Simulation summary

Crystal  Space group  Case  Functional  Remark  E_vac − E_CBM [eV]
Rb2ZrCl4Br2  C2/m  (010) surface, 10.9 Å film  r²SCAN  -  3.6
AsGaIn4Sb4 (100)  Imm2  thickness t = 9.0 Å  BEEF-vdW  -  4.2
pyrite-type GeN2  Pa-3  (001) surface, 11.7 Å film  rev-vdW-DF2  -  4.4
Ag2KRbTe2 (11-20)  P-3m1  thickness t = 9.5 Å  HSE12s  -  2.6
N2OZr2 (100)  I4/mmm  thickness t = 8.0 Å  GGA-PBEsol  -  2.6
BiCa2Na3O6 (001)  Fddd  thickness t = 14.9 Å  DFT-LDA  -  2.6
CdMgTe3Zn (010)  Imm2  thickness t = 11.2 Å  HISS  -  3.3
Al2GaN2P (11-20)  P3m1  thickness t = 10.0 Å  BEEF-vdW  -  4.4
Mo2S2SeTe  Cm  2D form, 1-layer-thick film  rev-vdW-DF2  doubtful  4.5
GaInN3Y  -  (100) surface slab, thickness: approx. 11 Å, indexing: ordered cell, substitution: Sb for outermost N  DFT-LDA  -  4.2
CoNa2O4Sr (100)  I-4  thickness t = 11.4 Å  r²SCAN  -  4.7
Al2NP  R3m  (11-20) surface, 6.9 Å film  LAK  -  3.5